{"compound": "Ta2Ti2GeSi", "space_group": "P4mm", "system": "on the lattice of Ta2V2GeSi", "method": "DFT (PBEsol)", "average DOS within approximately ±0.2 eV of the Fermi level [states/eV per atom]": 0.561, "Drude plasma energy ħω_p averaged over directions [eV]": 4.278, "free-carrier plasma energy in the ab plane [eV]": 4.760, "intraband plasma frequency ωp (E ∥ c) [eV]": 3.095, "mean ρ0 × λ over crystal directions [10⁻¹⁶ Ω m²]": 12.44, "basal-plane ρλ [10⁻¹⁶ Ω m²]": 10.04}
{"compound": "Cu6SnSb", "space_group": "Fm-3m", "method": "TPSS", "average DOS within approximately ±0.2 eV of the Fermi level [states/eV per atom]": 0.264}
{"compound": "Hf2Se4TaTe2", "space_group": "P3m1", "method": "vdW-DF-cx", "average DOS within approximately ±0.2 eV of the Fermi level [states/eV per atom]": 0.377}
{"compound": "ScRh2NiB", "space_group": "P4/mmm", "system": "+3% biaxial strain in the (110) plane", "method": "WC", "average DOS within approximately ±0.2 eV of the Fermi level [states/eV per atom]": 0.070}
{"compound": "NiRhZnZr", "space_group": "F-43m", "method": "hybrid DFT (HSE06)", "average DOS within approximately ±0.2 eV of the Fermi level [states/eV per atom]": 0.567, "average Fermi velocity [10⁵ m/s]": 4.992}
{"compound": "AgAu2InPd", "space_group": "P3m1", "system": "on the lattice of CoAu2AgIn", "method": "DFT (LDA)", "average DOS within approximately ±0.2 eV of the Fermi level [states/eV per atom]": 0.337}
{"compound": "Ge2HfSb2Zr", "space_group": "P4mm", "method": "HISS", "average DOS within approximately ±0.2 eV of the Fermi level [states/eV per atom]": 0.270}
{"compound": "ScNb2Al4", "space_group": "I4/mmm", "method": "MS2", "average DOS within approximately ±0.2 eV of the Fermi level [states/eV per atom]": 0.399}
{"compound": "Cd2AgSn", "space_group": "F-43m", "method": "DFT (r2SCAN)", "average DOS within approximately ±0.2 eV of the Fermi level [states/eV per atom]": 0.478, "average Fermi velocity [10⁵ m/s]": 10.86}
{"compound": "GeInTe2", "space_group": "R-3m", "method": "vdW-DF", "average DOS within approximately ±0.2 eV of the Fermi level [states/eV per atom]": 0.522, "average Fermi velocity [10⁵ m/s]": 6.155}
{"compound": "C3Si5", "space_group": "Amm2", "system": "at 12 GPa", "method": "hybrid DFT (HSE06)", "average DOS within approximately ±0.2 eV of the Fermi level [states/eV per atom]": 0.238}
{"compound": "Hf3P4V", "space_group": "P3m1", "method": "WC", "average DOS within approximately ±0.2 eV of the Fermi level [states/eV per atom]": 0.522, "electron spin polarization in an energy window around EF [%]": 38.31}